First-principles data

With LDA, we obtain for hcp Ru (space group P63/mmc) (-0.5% biaxial strain in the (0001) plane) a near-Fermi-level density of states (DOS, window half-width ≈ 0.2 eV) of 0.758 states/eV per atom and a ⟨vF⟩ of 7.105 10⁵ m/s. Calculations on Ni₂CoRu (space group #12) (constrained to the FeCoNi₂ lattice) with LAK yield a near-Fermi-level density of states (DOS, window half-width ≈ 0.2 eV) of 1.269 states/eV per atom and a ⟨vF⟩ of 2.698 10⁵ m/s. Calculations on TiVO4 (space group Cmmm) (+1.2% biaxial strain in the (100) plane) with LDA yield a near-Fermi-level density of states (DOS, window half-width ≈ 0.2 eV) of 0.496 states/eV per atom, a spin polarization ratio near the Fermi energy of 97.23 % and a largest on-site spin moment of 1.010 μB. With PBEsol, we obtain for a 2D sheet of SnHfZr₂Te₈ (-1.6% equibiaxial in-plane strain) (remark: doubtful) a near-Fermi-level density of states (DOS, window half-width ≈ 0.2 eV) of 0.306 states/eV per atom. Calculations on MnP-type CrP (under biaxial strain of -0.75% in the (001) plane) with LDA (VWN) yield a near-Fermi-level density of states (DOS, window half-width ≈ 0.2 eV) of 0.830 states/eV per atom. With r2SCAN, we obtain for B2 ScRu (space group Pm-3m) (-3.6% uniaxial strain along [001]) a near-Fermi-level density of states (DOS, window half-width ≈ 0.2 eV) of 0.828 states/eV per atom and a ⟨vF⟩ of 5.590 10⁵ m/s. Calculations on NiGe (space group #216) with WC yield a near-Fermi-level density of states (DOS, window half-width ≈ 0.2 eV) of 0.523 states/eV per atom and a ⟨vF⟩ of 7.869 10⁵ m/s. With vdW-DF-cx, we obtain for PtSnTaS₆ (space group #156) a near-Fermi-level density of states (DOS, window half-width ≈ 0.2 eV) of 0.235 states/eV per atom. Calculations on a 2D sheet of Ga₂Se₂Te with LDA yield a near-Fermi-level density of states (DOS, window half-width ≈ 0.2 eV) of 0.301 states/eV per atom. With rev-vdW-DF2, we obtain for NbPBr (space group P3m1) a near-Fermi-level density of states (DOS, window half-width ≈ 0.2 eV) of 1.211 states/eV per atom. Calculations on HfTi3Si4 (space group Pmmm) with PW91 yield a near-Fermi-level density of states (DOS, window half-width ≈ 0.2 eV) of 0.551 states/eV per atom. Calculations on PbSnTe2 (space group Pmma) (-0.5% biaxial strain in the (001) plane) with PBE (remark: doubtful) yield a near-Fermi-level density of states (DOS, window half-width ≈ 0.2 eV) of 0.092 states/eV per atom.